Simulation summary

| crystal | symmetry | method | formation energy from the elements [eV atom⁻¹] |
|---|---|---|---|
| HfGa2 | #63 | r²SCAN | -0.4 |